gold dioxide (AuO₂) (space group P4₂/mnm); r2SCAN; energy of formation 0.11 eV per atom